Calculated properties

A neutral Au vacancy in Ba2PdAuAl4 (Amm2) (32-atom cell) was studied in MS0, where its N(E) within ~0.4 eV of EF equals 0.497 states/eV per atom. Ga substituting for Ge in IrGe2 (Fm-3m) (1 in 16) was studied in BLYP, where its N(E) within ~0.4 eV of EF equals 0.456 states/eV per atom. A neutral missing sulfur atom (VS) (next to 6 Y) in trigonal MgY2S3 (P-3m1) (24 atoms/cell) was studied in LDA, where its N(E) within ~0.4 eV of EF equals 0.357 states/eV per atom. Within r2SCAN, lutetium substituting for manganese (LuMn) in AlB2-type manganese diboride (1 out of 8) is found to have a N(E) within ~0.4 eV of EF of 0.218 states/eV per atom, an electron spin polarization in an energy window around EF of -7.85 %, a net μ_spin per cell of 2.674 μB and a maximum local spin moment of 3.307 μB. Within LDA, a neutral missing tellurium atom (VTe) (site 1 of 2) in monoclinic Y6SbTe3S2 (C2/m) (36 atoms/cell) is found to have a N(E) within ~0.4 eV of EF of 0.464 states/eV per atom. Within HSE06, a neutral missing tantalum atom (VTa) in trigonal TaWMo2N4 (P-3m1) (32 atoms/cell) is found to have a N(E) within ~0.4 eV of EF of 0.321 states/eV per atom. Within LDA, Be substituting for Sn in Ti3Sn (Pm-3m) (1 in 8) is found to have a N(E) within ~0.4 eV of EF of 1.343 states/eV per atom. A neutral missing titanium atom (VTi) in tetragonal Ti4MoAl3 (P4/mmm) (32 atoms/cell) was studied in r2SCAN, where its N(E) within ~0.4 eV of EF equals 0.620 states/eV per atom. Zn substituting for Ga in YPd3Ga4 (P4/mmm) (1 in 16) was studied in r²SCAN+D3(BJ), where its N(E) within ~0.4 eV of EF equals 0.447 states/eV per atom. Lutetium substituting for neptunium (LuNp) in tetragonal NpCuPO (P4/nmm) (1 out of 8) was studied in PBEsol, where its N(E) within ~0.4 eV of EF equals 1.152 states/eV per atom, its electron spin polarization in an energy window around EF equals 91.86 %, its net μ_spin per cell equals 20.63 μB and its maximum local spin moment equals 2.636 μB. A neutral missing calcium atom (VCa) (13-fold site) in tetragonal SrCa3Zn2 (P4mm) (24 atoms/cell) was studied in r²SCAN+SOC, where its N(E) within ~0.4 eV of EF equals 0.840 states/eV per atom. Within r2SCAN, Mn2CoGa (F-43m) is found to have a N(E) within ~0.4 eV of EF of 0.420 states/eV per atom, an electron spin polarization in an energy window around EF of 5.04 % and a maximum local spin moment of 3.676 μB. Within BEEF-vdW, aluminum substituting for zinc (AlZn) in tetragonal PtAu2Zn (P4mm) (Al doping level: 12.5%) is found to have a N(E) within ~0.4 eV of EF of 0.320 states/eV per atom. Within PBEsol, Fe substituting for Cr in VCr2AlB4 (Pmmm) (1 in 8) is found to have a N(E) within ~0.4 eV of EF of 0.407 states/eV per atom. A neutral silver antisite on the hafnium site (AgHf) in tetragonal HfPd2Ag (P4/mmm) (32 atoms/cell) was studied in optB88-vdW, where its N(E) within ~0.4 eV of EF equals 0.339 states/eV per atom. Within r²SCAN+rVV10, a neutral Mg vacancy (next to 6 Mg, 2 Y and 4 Zn) in Mg7YZn5 (Cm) (26-atom cell) is found to have a N(E) within ~0.4 eV of EF of 0.366 states/eV per atom. In the lab, Co2MnGa (Fm-3m) shows an ordered moment of 3 μB (L21, for Mn). Within MS-B86bl, Heusler Co2MnGa (Fm-3m) is found to have a N(E) within ~0.4 eV of EF of 0.642 states/eV per atom, an electron spin polarization in an energy window around EF of 48.80 % and a maximum local spin moment of 2.750 μB. Within r²SCAN+SOC, a neutral Ti vacancy in Ti2Ir2In (P4/mbm) (30-atom cell) is found to have a N(E) within ~0.4 eV of EF of 0.633 states/eV per atom. A neutral bismuth antisite on the antimony site (BiSb) in monoclinic BiSbAs2 (Pm) (32 atoms/cell) was studied in optB86b-vdW, where its N(E) within ~0.4 eV of EF equals 0.163 states/eV per atom. tetragonal BaRhAl6 (P4/mmm) was studied in WC, where its N(E) within ~0.4 eV of EF equals 0.384 states/eV per atom. Cobalt substituting for palladium (Co_{Pd}) in cubic V2Pd (Fd-3m) (1 out of 8) was studied in GAM, where its N(E) within ~0.4 eV of EF equals 1.060 states/eV per atom, its electron spin polarization in an energy window around EF equals -1.26 % and its maximum local spin moment equals 1.802 μB. tetragonal Sc4CNO2 (I4/mmm) was studied in GAM, where its N(E) within ~0.4 eV of EF equals 0.217 states/eV per atom. Zinc substituting for silicon (ZnSi) in hexagonal CaNi3Si2 (P6/mmm) (1 out of 12) was studied in LDA, where its N(E) within ~0.4 eV of EF equals 0.551 states/eV per atom. A neutral missing titanium atom (VTi) in tetragonal TiNi9Si2 (P4/mmm) (48 atoms/cell) was studied in r2SCAN, where its N(E) within ~0.4 eV of EF equals 0.768 states/eV per atom.